Crystal, Space group, System, Method, Remark, Result
activated complex through which BBr3 and SiH2I2 exchange ligands in the gas phase to form BBr2I and SiH2BrI, -, singlet path, ωB97X-D3(BJ), -, Si···Br separation in the nascent bond 2.47 Å; Mayer bond order of the forming Si-Br bond 0.71
CHF2 on Rh(100), -, -, rev-vdW-DF2, -, adsorbate net charge from Bader charge analysis -0.24 e; work function change upon adsorption at one adsorbate per 1.16 nm² 0.03 eV; highest harmonic wavenumber of the adsorbate 2938 cm-1
amorphous Ga-Zn-O with Ga:Zn = 5:1, -, "H atom (neighbours Zn at 1.67 Å (which has 3 O), Ga at 1.78 Å (4 O); nearest O at 2.37 and 2.56 Å) at an O vacancy holding one H (charge -1; as H on metal; the missing O was bonded to 2 Ga and 1 Zn; nearest metals Ga at 1.4 Å, Ga at 1.8 Å, Zn at 2.8 Å, Ga at 3.2 Å and Ga at 3.3 Å)", HSE06 on r2SCAN geometries, "such values missed their lab check, which had only other elements; a learned potential made the glass; metals trap two of the electrons; the sign means little, as η is near 1", ²H NMR quadrupolar coupling parameter C_Q 0.043 MHz; quadrupolar asymmetry parameter η_Q 0.98
amorphous InGaZnO4 quenched at 3 K/ps, -, "O atom (bonded to 1 In, 1 Ga and 1 Zn; 3.02 Å from the defect) at an O vacancy holding one H (charge -1; as H on metal; the missing O was bonded to 1 In, 1 Ga and 1 Zn; nearest metals Zn at 1.7 Å, In at 2.0 Å, Ga at 2.6 Å, Ga at 3.4 Å and Ga at 3.6 Å)", LAK on r2SCAN geometries, "such values missed their lab check; a learned potential made the glass; metals trap two of the electrons, and in HSE06 such forms are almost never as stable as charge +1", nuclear quadrupole coupling constant C_Q of ¹⁷O 5.03 MHz
"Sn–O bond cleavage in the Sn(OH)3–OGa(OH)2(H2O) cluster (model of oxides of In, Ga, Zn or Sn such as IGZO or ITO) by aqueous HF2⁻", -, "3 further explicit waters, etchant at 1 mol/L, a path on which the metal first binds the new group", ωB97M-V/C-PCM//B3LYP-D4, "this method missed its lab check; the change with temperature is unreliable; the metal has fewer neighbors than in many solids, so may react far more easily than its film; the metal may hold too few waters; ωB97M-V's barriers on metals are below measured ones; forms with a further bridge, which can be much lower, were left out", lg(k/s⁻¹) per bond from Eyring theory at 80 °C and c(etchant) = 1 mol/L 7.1
clean (001)-oriented C54 TiSi2 surface, -, "Sn atom (bonded to 2 N, and to 2 Si of the surface) of intact adsorbed Sn(NMe2)4, coverage 0.64 per nm²", RPBE ΔSCF on r2SCAN+rVV10 geometries, "its lab check passed, but had no case like this; the thin slab distorts; the surface is metastable, as it has a lower form; partly dissociated, with a bond stretched by over 18%; its calibration, in a metal, may not carry over; at best metastable, as a reacted form is lower", "Sn 3d5/2 core-level binding energy (CLBE, Fermi-level reference, aligned to one measured peak) 485.69 eV"
oxidative addition reaction Mo(CH2CHCHCH2)2 + SiH2Cl2 → Mo(CH2CHCHCH2)2(SiH2Cl)Cl in the gas phase, -, -, ωB97M-V//ωB97X-D3(BJ), this method missed its lab check on transition metals' reaction enthalpies, reaction enthalpy ΔH_r (298 K) -124.0 kJ mol⁻¹; ΔG of reaction at 100 °C and 1 bar -46.9 kJ mol⁻¹; ΔG of reaction at 200 °C and 1 bar -26.2 kJ mol⁻¹; ΔG of reaction at 300 °C and 1 bar -5.7 kJ mol⁻¹; ΔG of reaction at 400 °C and 1 bar 14.7 kJ mol⁻¹
dititanium nitride, P4_2/mnm, "vacancy-mediated migration of Rh, on Ti's site, paired with a vacancy of Ti", RPBE on r2SCAN geometries, not checked against measurements, binding energy of the solute–vacancy pair (positive values mean binding) 0.52 eV
"Ir(100) surface carrying 13.6 adsorbed bromine atoms per nm², with no termination before adsorption", -, 1.18 nm² cell, RPBE//r2SCAN+rVV10, "a rebuilt layer, which a real surface needn't reach; r2SCAN+rVV10 missed its lab check on level shifts", vacuum level relative to the Fermi level 5.70 eV; change in work function from the unmodified surface 0.30 eV
Cr at the coincidence-lattice interface between Cu(111) and Si-terminated 3C-SiC(111), -, "one solute atom per 0.72 nm², matched at 13:9 surface cells, rotated by 13.9°, SiC strained by -1.4% and -1.4%", RPBE, "the same calculation in r2SCAN missed its lab check; an idealized interface, with no sites tried inside the SiC; the conductor would break within itself first; includes a transfer of charge that parted faces wouldn't have", "ΔW_sep per solute atom (Rice-Wang), solute on the SiC fracture surface, negative for embrittlement -0.13 eV"
"thermal ALD of CuAl2 on Al/Cu-terminated θ-CuAl2(101) from [Cu(Me-amd)]2, then Al(CH3)3, then H2", -, "doses: 10 Pa for 2 s then 100 Pa for 10 s then 100 Pa for 10 s, with 5 s purges, Me-amd: N,N'-dimethylacetamidinate", a mean-field microkinetic model on optB88-vdW//rev-vdW-DF2 (worse than guessing on published processes), "this model missed its lab check; growth from the precursor alone may be false; the precursor already loosens a ligand as it lands; the model has no sink for the precursor's carbon, so any that stays limits growth; saturation is unsure, as dense layers rebuild the surface; no growth of CuAl2, with solid C favoured; that may be false, as this functional puts deposition too far uphill", net Al atom uptake per ALD cycle at 100 °C 0.00 atoms/nm²; net Cu atom uptake per ALD cycle at 100 °C 0.020 atoms/nm²
"H-Si(100) surface (2×1, 1 H on each dimer atom)", -, "etch step (*Si)2(*SiH)CF + HF(g) → (*Si)2CHF + *SiHF (HF breaking the C-Si dimer bond; C in place of the reacting Si atom), 1.18 nm² cell", r2SCAN+rVV10, not checked against measurements, reactant adsorption energy (negative if bound) -0.41 eV
diamond-cubic Ge, Fd-3m, "S on Ge's site next to a vacancy of Ge, in its lowest form at each charge", HSE06, -, "formation enthalpy change ΔH_f of the defect (q = -1, E_F = E_VBM) at -1.5% hydrostatic volumetric strain -126 meV; formation enthalpy change ΔH_f of the defect (q = -1, E_F = E_VBM) at +1.5% hydrostatic volumetric strain 104 meV; strain-induced change in formation energy of the defect in charge state -1 with the Fermi level at the valence band maximum, most favourable orientation, (001) biaxial strain of -2% -472 meV; strain-induced change in formation energy of the defect in charge state -1 with the Fermi level at the valence band maximum, most favourable orientation, (001) biaxial strain of +2% -108 meV; change in defect formation energy at -1% strain under uniaxial stress along [110] for charge state -1, most favorable orientation, Fermi level at the VBM -214 meV; change in defect formation energy at +1% strain under uniaxial stress along [110] for charge state -1, most favorable orientation, Fermi level at the VBM -44 meV"
thermal ALD process for WSi2 with W(C6H6)2 as the first precursor and SiH2I2 as the second reactant on Si-terminated tetragonal WSi2(112), -, "doses: 10 Pa for 2 s then 100 Pa for 10 s, with 5 s purges", a mean-field microkinetic model on RPBE//rev-vdW-DF2 (worse than guessing on published processes), "this model missed its lab check; the model has no sink for the precursor's carbon, so any that stays limits growth; some by-products' volatility is assumed; saturation is unsure, as dense layers rebuild the surface; no growth of WSi2; that may be false, as this functional puts deposition too far uphill", net Si atom uptake per ALD cycle at 300 °C 0.00 atoms/nm²
α-cristobalite SiO2(101) surface with 2.4 OSi(CH3)3 and 2.4 OH groups per nm², -, "O atom (in a molecule with no bond to the surface; bonded to C and Hf; one of 4 alike) of intact adsorbed Hf(OMe)4, coverage 0.61 per nm²", r2SCAN on r2SCAN+rVV10 geometries, one of several forms of this termination, "ground-state QTAIM charge of O -1.24 e; final-state partial charge on O from Bader analysis, including the charge of the core hole -0.70 e; number of electrons gained by the adsorbate on core-hole formation from Bader analysis, which overestimates the charge transfer 0.07; initial-state O 1s CLS range over like atoms (max − min) 0.33 eV"
"monoclinic Hf0.5Zr0.5O2 (P21/c) alloyed with La and Mo at 12.5% and 6.25% of the metal sites, respectively", -, "stress-free, one quasi-random Hf13Zr13La4Mo2O64 cell", r2SCAN+rVV10, the monoclinic phase is strongly distorted, mass density 7.524 g/cc; effective phonon frequency of the polar modes 241 cm-1
amorphous HfO2 on an amorphous InGaZn4O7 substrate, -, O atom (bonded to 3 Hf at 2.02 to 2.38 Å and 1 Zn at 2.04 Å; 1.4 Å from the defect's centre; 3.5 Å into the amorphous HfO2 from the interface) at an O vacancy (charge +2; 3.1 Å into the amorphous HfO2 from the interface) in a stack, r2SCAN ΔSCF on HSE06 geometries, atoms' shifts narrowly missed their lab check; one small model of the interface; includes a wider rearrangement of the stack, O 1s chemical shift from the average binding energy in the bulk-like region of the amorphous HfO2 in the absence of the defect 0.93 eV
rutile GeO2 with 3.7 substitutions per nm² (2 Br for one O) on its originally clean (110) facet, -, "removal of one surface atom as GeBr4(g), 1.07 nm² cell", RPBE//r2SCAN+rVV10, "not checked against measurements; a rebuilt layer, which a real surface needn't reach; an upper bound; sensitive to the slab's thickness; this coverage is unstable against its neighbours, or a lower structure was missed", "energy required for removal at the least strongly held site found, any ligands being taken from the surface -1.06 eV"
"hydroxyl-terminated monoclinic HfO2 (-111) (terminal OH: 2.3 nm⁻², bridging OH: 2.3 nm⁻², H2O: 2.3 nm⁻²)", -, "surface Hf atom (bonded to 6 O, and to N of the adsorbate; 1.9 Å below the adsorbate-free surface's top heavy atom) beside reacted Sn(NMe2)4 (turned into C8H25N4Sn (with H from the slab, on Hf and O)), coverage 0.76 per nm²", PBEsol ΔSCF on r2SCAN+rVV10 geometries, "its lab check passed, but had no case like this; its calibration, in a metal, may not carry over; other products may be lower; less sure for a transition metal in a compound", "Hf 4f7/2 binding energy (referenced to the vacuum level of the adsorbate-free surface, calibrated to one measured line) 20.54 eV"
4H-SiC, P63mc, "Mg on Si's site next to O on C's site, 4H polytype, charge -1, spin 1/2, on the hexagonal site of C and the quasi-cubic site of Si, about Cs symmetry, nucleus: O with 2 Si at 1.75 Å and 1 Mg at 2.05 Å, part of the defect, 2.59 Å from the atom with the most spin", PBEsol on HSE06 geometries, -, isotropic part of the ¹⁷O hyperfine tensor -53.5 MHz; anisotropic part b of the ¹⁷O hyperfine interaction (A∥ = a_iso + 2b) -2.79 MHz; electric quadrupole interaction constant eQV_zz/h of O-17 -4.47 MHz; integrated spin magnetization in the atom's Voronoi volume 0.031 electrons
"H_i defect in amorphous In-Mg oxide, cation ratio In:Mg = 5:1", -, "145-atom sample no. 6, Fermi level at the conduction band minimum, against ½H2", DD-PBE0, "a learned potential made the glass; the activation energy is too high, to judge by measurements on In-Ga-Zn oxides", "E_form,min + E_mig (long-range), charge +1 0.17 eV"
bare Mo(110), -, "band of the C-C stretch of CH bonded to two C and Mo (mixed with the bend of CH bonded to two C and two Mo; the highest in wavenumber of 3 such; 2 modes per cell) at the reacting site after the step aniline → NHPh* + H* (aniline dissociates at a bond to H), 1.1 nm² cell", r2SCAN+rVV10, not checked against measurements; the product may have lower forms, I_IR per cell (E ⊥ surface) 1.6 km/mol
the aqueous oxidation of the Si-Si bond of SiH3-SiH3 (a cluster model of silicon) by HO2⁻, -, "1 further explicit water, etchant at 1 mol/L, an alternative to the lowest path found, multistep oxidation", DLPNO-CCSD(T)/CBS//B3LYP-D4 plus ωB97M-V/SMD solvation, this method missed its lab check; with so few waters the barrier may be far off, Δ‡G at 25 °C (greatest increase from the reactants or any preceding local minimum) 32.4 kJ mol⁻¹
"W substituting for Ga, with F added, near the a-HfO2/a-InGaZnO4 interface", -, 2.8 Å into the amorphous InGaZnO4 from interface 1, HSE06, one site in one model; its depth differs with its charge; not checked against measurements, "binding energy E_b referenced to an isolated F atom, positive for a bound state, with the defect charge unchanged at +2 4.23 eV"